Computed values

aqueous hydrolysis of the silicon model compound SiH(SiH3)2-SiH3 at the Si-Si bond, 6 further explicit waters, in pure water, associative path by LC-ωPBE-D3(BJ)/SMD//B3LYP-D4 (remark: this method missed its lab check; the change with temperature is unreliable) → log10 k (Eyring, per bond, k in s⁻¹, 80 °C, pure water) -10.8, log10 k (Eyring, per bond, k in s⁻¹, 160 °C, pure water) -8.1
amorphous gallium-zinc oxide (2:1 Ga:Zn), O atom (bonded to 3 Ga; 2.92 Å from the defect) at interstitial H (charge -1; as a hydroxyl; nearest metals Ga at 2.5 Å, Ga at 2.7 Å, Ga at 3.1 Å, Ga at 3.3 Å and Ga at 3.3 Å) by DFT (r2SCAN) (remark: such values missed their lab check; a learned potential made the glass; metals trap two of the electrons; includes a lasting rearrangement of the glass) → ¹⁷O quadrupolar coupling constant C_Q 5.59 MHz, asymmetry ηQ of the quadrupole coupling tensor 0.31
CoCp(CO)2 adsorbed on aminated monoclinic HfO2(001), with 3.8 bridging NH2 and 3.8 bridging OH per nm², coverage 0.95 per nm², reacted: CoC7H7NO2 (with NH2 from the surface, on Hf) by rev-vdW-DF2//r2SCAN+rVV10 (remark: not checked against measurements; the surface is metastable, as it has a lower form; other products may be lower) → reactive adsorption energy from the gas (negative if exothermic) -0.54 eV
substitutional As on the Ga site near the interface of HfO2 on GaAs(110), 4.9 Å into the GaAs from interface 2, the lower (110) face of GaAs against HfO2, at a site bonded to 4 As by TASK (remark: one site in one model; shallow levels aren't counted) → equilibrium trap charge state with the Fermi level at Ev of GaAs 2 e, q(EF = E_CBM), GaAs -2 e
β-Ga2O3 in C2/m, No. 12, Al incorporated on the Ga sublattice adjacent to an O vacancy, on the Ga site with 6 O neighbours at a mean 2.00 Å and the O site with 3 Ga neighbours at a mean 1.87 Å, net spin 1 μB at charge +1 and 0 μB at charge 0, in a metastable form at charge +1 by HISS (remark: one charge is never the lowest (negative U); the pair isn't bound at some charges; such values missed their lab check) → vertical emission energy for radiative electron capture at charge state +1 1.09 eV, vertical electron photoionization energy of the defect in charge state 0 4.12 eV
vacant O site in amorphous In–Mg–Zn oxide (In:Mg:Zn = 3:1:2), mean over sites by hybrid DFT (HSE06) (remark: a learned potential made the glass; not checked against measurements) → lowest single-hop vacancy migration barrier, charge +2 0.76 eV
bilayer of H-WSeTe (Se-W-Te from the bottom) on H-WSeTe (Te-W-Se from the bottom) in AbA CbC stacking, sites lettered from the bottom, anions in capitals by optB86b-vdW (remark: not checked against measurements; sensitive to the choice of valence shells) → stacking energy relative to AbA BaB 14.05 meV per unit cell, distance from the top atomic plane of the lower layer to the bottom atomic plane of the upper layer 3.168 Å
hafnon (HfSiO4), B incorporated on the Si sublattice adjacent to Y incorporated on the Hf sublattice, charge -1, spin 1/2, about Cs symmetry, nucleus: Hf with 8 O at 2.10 to 2.26 Å, 4.19 Å from the atom with the most spin by hybrid DFT (HSE06) (remark: the isotropic part lacks core polarization) → ¹⁷⁷Hf isotropic hyperfine parameter a_iso 26.1 MHz, ¹⁷⁷Hf anisotropic hyperfine parameter b (A∥ = a + 2b) 4.67 MHz
non-crystalline InGaZnO4 with OH, rearranged, then with 6.9 bromine per nm² replacing OH, recoil ejection of InBr from the surface, kick along the outward normal to the group InBr as a whole, which has 3 In-O and 2 In-Br bonds to the surface and whose In lies 1.83 Å below the highest atom, 1.16 nm² cell at 0 K, one trajectory after a recoil of 8.896 eV, the departing fragment being the kicked atoms with any ligands that hung on them, less any that have broken away by r2SCAN molecular dynamics (remark: a learned potential made the glass) → greatest force pulling the departing fragment back 3.40 eV/Å, rise of the departing fragment at the peak restoring force 1.05 Å
HfS2, P-3m1 phase, with 2.08% of S replaced by N (6.2 × 10^20 cm^-3), bulk layered crystal, periodic array of neutral dopants, at the undoped r2SCAN+rVV10 lattice, no spin-orbit coupling by r2SCAN on r2SCAN+rVV10 geometries (remark: not checked against measurements) → ΔE_VBM (doped minus undoped, host cores aligned) 0.007 eV, fraction of spectral weight preserved at the valence band edge 96 %, projection of the VBM state onto N 0.3 %, ΔE_CBM (doped minus undoped, host cores aligned) 0.099 eV, remaining spectral weight at the bottom of the conduction band 95 %, N character of the CBM 0.4 %
the gas-phase ligand exchange Al(C2H5)2Cl + Zn(C2H5)2 → Al(C2H5)3 + Zn(C2H5)Cl by ωB97M-V//ωB97X-D3(BJ) (remark: not checked against measurements; the saddle lies below the separated products) → activation enthalpy at 298 K relative to the separated reactants on the singlet surface -11.8 kJ/mol
bulk AlF3 in R-3c, etch reaction AlF3(s) + 3 CH3COOH(g) → Al(CH3COO)3(g) + 3 HF(g) by HSE06-D3(BJ)//r2SCAN+rVV10 (remark: only r2SCAN+rVV10 has a lab check's verdict) → energy change of the overall reaction per etched atom 2.73 eV
Ir in Fm-3m, No. 225, interstitial carbon paired with off-centre substitutional fluorine on the iridium site, 108-site supercell, 2.44 Å apart, sharing no host neighbours, C beside 5 Ir, F beside 3 Ir by RPBE on rescaled r2SCAN geometries (remark: not checked against measurements; may include binding to the vacancy beside F; the interaction reaches far, so further shells and periodic images may matter) → binding energy (positive for attraction) 0.961 eV
Al-terminated NiAl(100) surface with one Al atom at 5.7 Å depth replaced by Zn by rev-vdW-DF2 → vertical offset of Zn above the highest atoms of the clean substrate -5.73 Å, off-centre displacement of the zinc atom 0.00 Å, distance from the zinc atom to its nearest nickel neighbor 2.51 Å, distance from the zinc atom to its nearest aluminum neighbor 2.86 Å, AIM atomic charge q_Zn 0.12 e, maximal displacement magnitude among host atoms 0.03 Å
β-Si3N4 (0001) facet functionalized with OH at 6.0/nm² and NH at 6.0/nm², Cl atom (bonded to Zr; accepting 2 H bonds from O; one of 4 alike) of intact adsorbed ZrCl4, coverage 0.67 per nm² by r2SCAN ΔSCF on r2SCAN+rVV10 geometries (remark: its lab check passed, but had no case like this; the surface is metastable, as it has a lower form; a bond of the surface opens) → binding energy Eb of the chlorine 2p3/2 level with respect to the vacuum level of the surface without adsorbates (calibrated to one measured line) 204.31 eV
amorphous In-Zn oxide (In:Zn = 2:1), O atom (bonded to 1 In and 3 Zn at 1.92 to 2.18 Å), defect-free, quenched sample 4 by DFT (r2SCAN) (remark: such values missed their lab check; a learned potential made the glass; the sign means little, as η is near 1) → ¹⁷O quadrupolar coupling constant C_Q -2.39 MHz, asymmetry ηQ of the quadrupole coupling tensor 0.99